| crystal | symmetry | system | method | remark | result |
|---|---|---|---|---|---|
| initially bare rutile GeO2(110), after adsorbing 2.8 HF per nm² | - | reaction HF(g) → HF(surface, split or whole), 1.07 nm² cell | RPA@PBEsol//r2SCAN+rVV10 | not checked against measurements; sensitive to the slab's thickness | mean reaction energy (from zero up to this coverage) -1.67 eV |
| Mo at the Ir/TaN coincidence phase boundary, (111) plane of Ir against the Ta-terminated (0001) plane of WC-type TaN | - | one solute atom per 1.02 nm², with TaN strained 2.7% and 2.7% to fit a 16:13 surface-cell match at 13.9° rotation | PBEsol | the same calculation in r2SCAN missed its lab check; an idealized interface, with no sites tried inside the TaN; the conductor would break within itself first | Rice-Wang change in the work of separation per solute atom (negative if embrittling) (solute on the Ir fracture surface) -0.33 eV |
| non-crystalline InGaZnO4 carrying 6.9 OH per nm² of surface | - | Cl atom (in BCl; bonded to B) of the adsorbed product of the step O-H* + O-BCl2* → (O)2BCl* + HCl (earlier: BCl3 binds at O-H and loses Cl as HCl), surface coverage 0.86 nm⁻² | PBEsol ΔSCF on r2SCAN+rVV10 geometries | not checked against measurements; one small patch, and a learned potential made the glass; the surface is metastable, as it has a lower form; the product may have lower forms | core-level Cl 2p3/2 binding-energy shift (relative to Cl bonded to B in gaseous BCl3) -2.87 eV |
| the reaction Ti(cyclo[CCHCHCHCHCH])(C6H6)* → Ti(C6H6)* + cyclo[CCHCHCHCHCH]* on Si/Ti-terminated Ti5Si3(0001) | - | - | rev-vdW-DF2 | this method puts whole depositions too far uphill; the program warned about an electronic state | reaction energy (each species adsorbed separately) 0.23 eV |
| non-crystalline Ga-Zn oxide of metal composition Ga:Zn = 5:1 | - | Ga atom (bonded to 4 O; 2.94 Å from the defect) at an O vacancy (charge +2; the missing O was bonded to 3 Ga; nearest metals Ga at 2.2 Å, Ga at 2.3 Å, Ga at 2.4 Å, Ga at 2.9 Å and Ga at 3.3 Å) | r2SCAN | not checked against measurements; a learned potential made the glass; without the cell's charged background, about 0.2 eV higher per unit of positive charge; with the core hole its sign may differ | initial-state Ga 1s binding-energy shift (relative to its element's mean in the defect-free film) 0.57 eV; initial-state Ga 1s binding-energy shift (relative to the same atom without the defect) 0.18 eV |
| a single Mn adatom on Ta(110) under 3% of biaxial tension | - | - | RPBE | not checked against measurements | hopping diffusion barrier in the easiest direction 0.381 eV |
| tetragonal (P42/nmc) Hf0.5Zr0.5O2 with Ba on 3.12% of the cation sites and compensating vacancies on 1.56% of the O sites | - | clamped to the polar phase's (001) plane at +3% biaxial strain, in its own lowest orientation, one quasi-random Zr16Hf15BaO63 cell | PBEsol | the same calculation in r2SCAN+rVV10 missed its lab check; the tetragonal cell is distorted, and is tetragonal only on average | energy relative to the polar Pca21 film 41.3 meV per formula unit |
| V_O near the a-SiO2/a-InGaZnO4 interface, model 2 | - | distance from interface 2 into the amorphous SiO2: 5.7 Å | HISS | one site in one model; one charge is only metastable; includes a wider rearrangement of the stack; the same calculation in HSE06 missed its lab check | transition level above valence band of amorphous InGaZnO4 (+2/+1) 5.07 eV; transition level above valence band of amorphous InGaZnO4 (+2/0) 3.93 eV |
| diamond-cubic germanium | #227 | defect pair of In on a lattice site and Li at an interstitial site, at the measured lattice, charge 0, atom: Ge with 3 Ge at 2.43 to 2.46 Å, 1 In at 2.60 Å and 1 Li at 2.85 Å, 2.6 Å from the defect | r2SCAN ΔSCF | such values missed their lab check; one k-point can split like atoms by about 0.3 eV | core-level Ge 2p binding-energy shift (relative to the perfect crystal) -0.31 eV; initial-state part of the Ge 2p shift (relative to the perfect crystal) -0.27 eV; final-state (screening) part of the Ge 2p shift (relative to the perfect crystal) -0.04 eV |
| ZrCl4 adsorbed on bare Cu(110) | - | coverage 0.93 per nm², intact | vdW-DF2 | - | shortest bond from adsorbate Zr to surface Cu 2.88 Å |
| hafnon (hafnium orthosilicate) | - | defect pair of a Si antisite on the Hf site and a vacancy on the O sublattice, most stable configuration of each charge state | DD-r2SCAN | not checked against measurements | transition level above valence band (0/-1) 5.66 eV; pressure coefficient of the transition level's height above the valence band (0/-1) 49 meV/GPa; pressure coefficient of the transition level's depth below the conduction band (0/-1) -25 meV/GPa |
| SiH2Cl2(ads) → SiHCl2(ads) + H(ads) on NbSi2(10-12) (Si termination, I precoverage 5.2 nm⁻²) | - | supercell area of 1.53 nm² | r2SCAN+rVV10//rev-vdW-DF2 | not checked against measurements; the surface itself rearranges | reaction energy (each species adsorbed separately) -0.33 eV |
| 4H-silicon carbide | #186 | defect pair of C-site B and Si-site Mg, C k site and Si k site, total magnetization 0 μB at defect charge -1 and 1 μB at -2, relaxed to a metastable local minimum at charge -1 | HSE06 + one-dimensional multiphonon theory | other routes probably dominate; depends on where the coupling is taken; such values missed their lab check badly, and real capture can be far faster | direct multiphonon capture cross-section at 300 K (hole capture at charge -2) 4.8e-23 cm²; direct multiphonon capture cross-section at 150 K (hole capture at charge -2) 6.1e-23 cm²; direct multiphonon capture cross-section at 450 K (hole capture at charge -2) 7.7e-23 cm²; direct multiphonon capture coefficient at 300 K (hole capture at charge -2) 4.4e-16 cm³/s; activation energy of the capture cross-section near 300 K (hole capture at charge -2) 0.01 eV |
| tetragonal niobium trialuminide (NbAl3) | #139 | D022 lattice held at a constant hydrostatic tension of 2 GPa and strained in tension along [001], other stresses relaxed, stress and strain counted from the hydrostatically loaded state | r2SCAN | past the first instability in r2SCAN | transverse strain (perpendicular to the load and to [100], at 17.5% tensile strain) -1.1 %; transverse strain (perpendicular to the load and to [100], at 20% tensile strain) -1.2 %; transverse strain (perpendicular to the load and to [100], at 22.5% tensile strain) -1.3 %; transverse strain (perpendicular to the load and to [100], at 25% tensile strain) -1.4 %; transverse strain (perpendicular to the load and to [100], at 27.5% tensile strain) -1.5 %; transverse strain (perpendicular to the load and to [100], at 30% tensile strain) -1.5 % |
| β-silicon nitride | - | defect pair of a Si antisite on the N site and Si-site Ti, charge +3, spin 1, on the N site with 3 Si at a mean 1.74 Å, about Cs symmetry, nucleus: Si with 3 N at 1.70 to 1.75 Å, 2.71 Å from the atom with the most spin, mean of 2 alike | r2SCAN on HSE06 geometries | - | net spin on the atom (in its Voronoi cell) 0.059 electrons |
| surface reaction Al(CH3)2ClF(ads) + RuF4(ads) → Ru(CH3)F4(ads) + Al(CH3)ClF(ads) on Al/Ru-terminated RuAl(110) | - | - | optB88-vdW//rev-vdW-DF2 | the same calculation in rev-vdW-DF2 missed its lab check; an adsorbate has partly split; only an estimate, as no saddle converged; further bonds break past the saddle | activation barrier from the separately adsorbed reactants 1.09 eV |
| the aqueous conversion of [Cd(C4H4O6)(OH)(H2O)2]⁻ (distorted octahedral, singlet, ligand bound by 2 alcohol OH and 1 carboxyl O, protonated at coordinated alcohol O ×2) to [Cd(C4H4O6)(OH)(H2O)]⁻ (tetrahedral, singlet, ligand bound by 1 alcohol OH and 1 carboxyl O, protonated at alcohol O and coordinated alcohol O) | - | balanced by liquid water; ligand, in any protonation state: L-tartrate | PBE0-D3(BJ)/SMD//B3LYP-D4 with no outer waters | not checked against measurements | standard Gibbs energy change at 25 °C -2.1 kJ/mol |
| cubic cobalt monosilicide (CoSi) | #198 | He bound to the Co vacancy, He with 7 Si and 6 Co neighbors | r2SCAN | rough, from a coarse k-mesh | relaxation volume 1.1 Å³ |
| amorphous Ga-Zn oxide (Ga:Zn = 2:1) | - | Ga atom (bonded to 4 O; 2.91 Å from the defect) at interstitial H (charge -1; as a hydroxyl; nearest metals Ga at 2.3 Å, Zn at 2.5 Å, Ga at 2.7 Å, Zn at 2.8 Å and Ga at 2.9 Å) | r2SCAN | such values missed their lab check; a learned potential made the glass; metals trap two of the electrons | quadrupole coupling C_Q of ⁷¹Ga -10.3 MHz; field-gradient asymmetry η 0.41 |
| fcc Ir Σ9 (221)/[1-10] symmetric tilt GB with Th substituted for Ir | - | 76-site bicrystal (narrowest width 5.4 Å, GBs 13 Å apart) with one Th per 0.45 nm² of GB, stretched normal to the GB plane at 0 K with the lateral cell vectors frozen | r2SCAN | not checked against measurements | last normal stress before it first gives way 16.7 GPa |
| Si3H8(ads) → SiH3SiH2SiH2(ads) + H(ads) on TaSi2(10-12) (Si termination, I precoverage 6.5 nm⁻²) | - | supercell area of 1.53 nm² | optB88-vdW//rev-vdW-DF2 | the same calculation in rev-vdW-DF2 missed its lab check on clean surfaces' barriers; the surface itself rearranges; an adsorbed state may be short-lived; it may split as it lands; the search may have missed a lower arrangement of the layer; the barrier may be far too high, as the top wasn't joined to the reactant; no saddle, as the path falls straight to the products; further bonds break past the saddle | energy of the proposed path's top above the adsorbed reactant 2.19 eV |
| V_O–2H complex near the Al2O3/Al0.25Ga0.75N(0001) interface | - | interface 1 between Al0.25Ga0.75N (Ga face, (0001)) and amorphous Al2O3, 0.8 Å into the Al2O3 | HSE06 | one site in one model; the passivant doesn't stay bonded at the defect; not checked against measurements | binding energy (positive if bound) relative to 2 free H atoms (charge +1 before and after) 3.61 eV |
| LaAlO3 (amorphous) | - | reaction Al-O + HF → Al-F + H-O of one molecule with one Al-O bond, lowest value found among bonds of this type | r2SCAN+rVV10 | this method missed its lab check on reaction energies; a learned potential made the glass; the search is unsure in glasses with a metal; the attacked bond doesn't fully break | reaction energy (from the free gas and the empty glass, negative if favourable) -2.16 eV |
| reaction Ru(acac)2(CO)2* + O* → Ru(acac)2(CO)* + CO2* on Ru(10-11) | - | acac: acetylacetonate | RPBE//rev-vdW-DF2 | this method puts whole depositions too far uphill | reaction energy (each species adsorbed separately) 0.39 eV |
| wurtzite zinc(II) oxide | #186 | defect pair of Zn-site Cu and a vacancy on the Zn sublattice, N↑ − N↓ equivalent to 2 μB at q = -1 and 1 μB at q = -2, higher-lying local minimum at q = -1 | DD-r2SCAN | such values missed their lab check | vertical emission energy if radiative (electron capture at charge -1) 1.00 eV; vertical photoionization energy (electron release from charge -2) 2.50 eV; vertical emission energy if radiative (hole capture at charge -2) 0.85 eV; vertical photoionization energy (hole release from charge -1) 2.35 eV |
| zinc-blende ZnSe | - | defect pair of Se-site N and a vacancy on the Se sublattice, charge +1, Cs symmetry, atom: the defect's N, with 4 Zn as neighbours | r2SCAN | the structure may be metastable in r2SCAN | on-site force constant (stiffest axis, with all other atoms held) 17.4 eV/Å²; on-site force constant (middle axis, with all other atoms held) 14.6 eV/Å²; on-site force constant (softest axis, with all other atoms held) 12.0 eV/Å² |
| non-crystalline Ga-Zn oxide of metal composition Ga:Zn = 1:5 | - | O atom (bonded to 4 Zn at 1.94 to 2.06 Å) (the lower in coupling of 2 such), defect-free, melt-quenched sample 4 | r2SCAN with semicore states | such values missed their lab check; a learned potential made the glass; the sign means little, as η is near 1 | quadrupole coupling C_Q of ¹⁷O -2.92 MHz |
| monoclinic gallium(III) oxide | - | defect pair of Ga-site Fe and H at an interstitial site, charge 0, spin 2, on the Ga site with 6 O at a mean 2.00 Å, about C1 symmetry, nucleus: O with 3 Ga at 1.84 to 2.03 Å and 1 Fe at 2.17 Å, 2.17 Å from the atom with the most spin | PBEsol on HSE06 geometries | the sign means little, as η is near 1 | quadrupole coupling eQVzz/h of ¹⁷O 2.81 MHz |
| N-covered Ni2Al3(10-11) surface with Al termination (atomic N adlayer) | - | supercell area of 1.21 nm² | r2SCAN+rVV10//rev-vdW-DF2 | not checked against measurements; the surface itself rearranges | mean formation energy per adsorbate (10.8 per nm², against N2(g)) -1.58 eV |
| OsSi | Pm-3m | free-standing 2.97 nm thick (111) film, 35 atomic layers, both faces Si-terminated, 300 K, current along [1-21] | PBEsol + non-self-consistent spin-orbit coupling on rescaled r2SCAN geometries | not checked against measurements | ballistic conductance per width 10.5 G₀/nm; ballistic conductance per cross-sectional area 0.275 ×10¹⁵ S/m²; ratio to the bulk's ballistic conductance per area 0.803; ratio to the bulk's conductivity (at the same constant relaxation time) 0.492 |
| GaF3(01-12) (5-fold-coordinated site) | - | top Ga atom (originally bonded to 5 F) carrying 1 NMe3, 2.01 nm² supercell | r2SCAN+rVV10 | - | Bader charge of the Ga atom 2.14 e; total Bader charge of the ligands 0.25 e; outward displacement of the Ga atom 0.48 Å; length of the Ga atom's shortest bond to the surface 1.88 Å; number of the Ga atom's remaining bonds to the surface 5 |
| reaction Co(tmeda)Cl2* → Co(tmeda)Cl* + Cl* on Si-terminated CoSi2(111) precovered with 8.1 H per nm² | - | 1.49 nm² cell, tmeda: tetramethylethylenediamine | r2SCAN+rVV10//rev-vdW-DF2 | the same calculation in rev-vdW-DF2 missed its lab check on clean surfaces' barriers; the layer has a lower arrangement that the search missed; the barrier may be far too high, as the path may not begin at the reactant's lowest pose; the barrier may be far too high, as the top wasn't joined to the reactant; no saddle, as the path falls straight to the products | energy of the proposed path's top relative to the gas-phase reactant -1.77 eV |